DFT results

GGA-PBE predicts that Al4C5Hf2 (R-3m, no. 166) has a theoretical density of 6.63 g/cm³, an energy above the convex hull of competing phases of 23 meV/atom, an E_coh per atom of 6.37 eV/atom and a total DOS at the Fermi energy of 0.18 per eV per atom.
HSE06 hybrid DFT predicts that O4TiTl4 (I-4, no. 82) has a calculated smallest direct gap of 2.78 eV, a theoretical density of 6.97 g/cm³ and an energy above the convex hull of competing phases of 44 meV/atom.
r2SCAN meta-GGA predicts that Ir4Pd2P3 (I4/mmm) has a theoretical density of 13.60 g/cm³, an energy above the convex hull of competing phases of 5 meV/atom, an E_coh per atom of 5.71 eV/atom and a total DOS at the Fermi energy of 0.25 per eV per atom.
r2SCAN+U gives BaCo2O6Th (P2_1/m, no. 11) a formation enthalpy of -2.46 eV/atom.